First-principles data

SevenNet-0 (machine-learned potential) predicts that monoclinic PtAgO₂ [P2/m, #10] has an incompressibility of 106 GPa.
DFT-HSE06 predicts that orthorhombic Sc₂InGaN₄ [Ima2, #46] (5 GPa) has a calculated lowest direct bandgap of 3.257 eV.
PBEsol+DMFT predicts that Al4ZrTiO10 [Amm2] has a largest lasting magnetic moment of any d shell in the paramagnetic regime of 0.048 μ_B and a largest instantaneous d-shell magnetic moment of 1.169 μ_B.
DFT-HSE06 predicts that orthorhombic YAuOS [Cmme, #67] (biaxially strained by +2% in the (001) plane, cell otherwise fixed) has an electron effective mass m* of 0.72 mₑ.